Computed values

Task: estimate the r²SCAN result for the Ge<sub>La</sub>-Ge<sub>La</sub> associate in A-La<sub>2</sub>O<sub>3</sub> (energetically preferred configuration in each charge state) (remark: the pair may not be bound; not checked against measurements).
Answer: transition level above valence band (+2/0) 2.14 eV, pressure coefficient of the transition level's height above the valence band (+2/0) -9 meV/GPa and pressure coefficient of the transition level's depth below the conduction band (+2/0) 11 meV/GPa